DFT results

Within OFR2, monoclinic Co8CN3 (No. 12) (remark: doubtful: it includes the strain energy of another functional's geometry) is found to have a ΔE_mix vs. Pnnm Co2N and Pnnm Co2C of -6.269 meV/atom.